ZnTe, doped with 10^18.3 cm⁻³ P, grown at 1000 °C with anion share 0.2
functional: r2SCAN
log₁₀ of the hole density in cm⁻³: 18.30
acceptor transition level relative to the VBM: 0.0447 eV
log10 of the solubility limit in cm⁻³: 20.45
supersaturation Δμ: -1.11 eV

ScW2 (space group Fd-3m)
functional: PBEsol
volume per atom: 18.0 Å3/atom

nickel ruthenium germanide NiRuGe₂ (space group P2₁, #4), (100) surface plane
functional: r²SCAN
CH₄ adsorption energy ΔE_ads in the molecular state from r2SCAN: -0.10 eV

beryllium aluminum selenide BeAl₂Se₄ (space group I4̄, #82)
functional: r2SCAN+rVV10
volume per atom: 22.1 Å3/atom